First-principles data

According to DFT (r2SCAN), YAgS<sub>2</sub> (Pnma) has an electron effective mass of 1.20 electron masses.